Calculated properties

Mg2C3 [Pnnm], Re substituting for Mg, 4.17% Re | PBEsol | net spin moment of the cell: 1 μB | largest spin moment on one atom: 0.274 μB
RbLi2InCl6 [R-3], neutral In interstitial, 30-atom cell | r²SCAN+D3(BJ)-ATM | net spin moment of the cell: 1 μB | largest spin moment on one atom: 0.366 μB